## gas-phase dissociative ionization e⁻ + Rh(allyl)2 → Rh(allyl)⁺ + allyl + 2 e⁻
B2GP-PLYP-D3(BJ)//ωB97X-D3(BJ) results
remark: not checked against measurements
Eth (thermochemical, 0 K): 9.68 eV